First-principles data

DFT-LDA run on Sr2MnO3Cl (P4/nmm), spins ferromagnetic finished: electronic DOS in a window of about ±0.4 eV centered on the Fermi energy = 0.187 states/eV per atom, spin polarisation near the Fermi level = 80.19 %, largest local spin magnetic moment μ_spin = 3.059 μB
AM05 run on Fe9CoPd2 (P4/mmm) finished: electronic DOS in a window of about ±0.4 eV centered on the Fermi energy = 0.806 states/eV per atom, spin polarisation near the Fermi level = -47.65 %, largest local spin magnetic moment μ_spin = 2.851 μB
AM05 run on TaSiC2 (P3m1) finished: electronic DOS in a window of about ±0.4 eV centered on the Fermi energy = 0.283 states/eV per atom
PW91 run on W3Mo5N8 (P-3m1) (remark: doubtful: the cells may differ in a second way, such as a distortion that only some of them made, so their differences needn't come from the stated change) finished: electronic DOS in a window of about ±0.4 eV centered on the Fermi energy = 0.453 states/eV per atom